DD-PBE0 run on interstitial H2O (molecular or as 2 OH) in a-In-Ga-Zn-O with In:Ga:Zn = 1:1:4, at a site beside a void where it rests at charge 0 as two hydroxyls, with O bonded to Zn at 1.97 Å, Zn at 1.98 Å, Zn at 2.00 Å, and O bonded to Zn at 1.88 Å, Zn at 2.10 Å, Ga at 2.14 Å, Fermi level at the conduction band minimum, against water vapour (remark: a learned potential made the glass; not checked against measurements, and a related check on crystals missed; without dispersion; one site in one model) finished: E_form, charge state 0 = -1.39 eV
RPBE//rev-vdW-DF2 run on CH2C(O)CHC(CH)O on the (0001) surface of ruthenium precovered with 3.9 CO species per nm², 1.02 nm² cell (remark: the same calculation in rev-vdW-DF2 missed its lab check on clean surfaces) finished: ΔEf (vs. CH4(g), H2O(g), H2(g)) = 7.84 eV, change in E_ads with respect to the pristine surface (positive = less strongly bound) = 0.45 eV
r2SCAN+rVV10//rev-vdW-DF2 run on Mo(CH3)F5 adsorbate on Mo(321) (remark: the same calculation in rev-vdW-DF2 missed its lab check; some starts fell apart, so it may be short-lived) finished: E_f (vs. Mo(s), CH4(g), HF(g), H2(g)) = -4.88 eV
rev-vdW-DF2 run on CH3C(CH)O adsorbate on Cu(111) (remark: this method missed its lab check) finished: ΔEf (vs. CH4(g), H2O(g), H2(g)) = 3.50 eV
HSE06 run on O_i in a-Ga-Zn-O (Ga:Zn = 1:5), at a site where it rests at charge 0 as a peroxide ion, with O bonded to Ga at 1.93 Å, Zn at 2.03 Å, Zn at 2.18 Å, and O bonded to Zn at 2.07 Å, Ga at 2.25 Å, Fermi level at the conduction band minimum, against ½O2 (remark: a learned potential made the glass; not checked against measurements, and a related check on crystals missed; a single hole may be bound too weakly; one site in one model) finished: E_form, charge state -1 = 0.02 eV
rev-vdW-DF2 run on AlH on Al/Sc-terminated Al3Sc(111) (remark: this method missed its lab check) finished: formation energy with respect to solid Al and gas-phase H2 = -0.13 eV
RPBE//rev-vdW-DF2 run on Cu(P(CH3)3)Cp adsorbed on Al-terminated θ-CuAl2(001) (remark: the same calculation in rev-vdW-DF2 missed its lab check) finished: formation energy (against Cu(P(CH3)3)Cp(g)) = -0.47 eV, E_f (vs. Cu(s), CH4(g), PH3(g), H2(g)) = 8.13 eV
RPBE//rev-vdW-DF2 run on NH2 adsorbed on N-precovered Rh(111) with 6.0 N atoms per nm², 1.01 nm² cell (remark: the same calculation in rev-vdW-DF2 missed its lab check on clean surfaces; the layer has a lower arrangement that the search missed) finished: formation energy w.r.t. NH3(g) + H2(g) = 0.24 eV, change in E_ads with respect to the pristine surface (positive = less strongly bound) = 0.16 eV